Simulation summary

At the HSE06 level, KAg15Ga16Se24S8 in P1 shows a total magnetic moment per atom of 0.00 μ_B/atom.
At the G0W0@r2SCAN (with r2SCAN's spin-orbit coupling added) level, Al2 Ba1 O8 Ti2 in P-3 shows a smallest direct bandgap in single-shot GW (G₀W₀) with spin–orbit effects of 7.53 eV and a computed G₀W₀+SOC gap difference Eg(direct) − Eg(fundamental) of 0.17 eV.
At the PBEsol level, Cr1 Ge17 N18 Zr36 in Amm2 (remark: the magnetic order is undecided) shows a largest atomic magnetic moment of 2.61 μB, a spontaneous magnetization of 0.00 T, a spin polarization ratio at the Fermi energy (absolute value) of 0.00 % and an energy of the lowest non-ferromagnetic order relative to the ferromagnetic state of -3 meV per magnetic atom.
According to r2SCAN+rVV10, Sb4 V3 in C2/m has an average volume per atom of 21.2 A^3/atom.